DFT results

PBEsol predicts that the densely packed, square-faceted A step on the (111) facet of Ni [No. 225] (unreconstructed, one layer high, from the vicinal (557) surface with terraces 12.0 Å wide, mean over the Ni atoms with 9 neighbours within 2.94 Å) has an outward displacement from the bulk site (normal to the vicinal surface) of -0.04 Å, a mean change in its bond lengths from the bulk of -0.6 %, a centre of its occupied d states (relative to the Fermi level) of -1.83 eV and an atomic magnetic moment of 0.68 μB.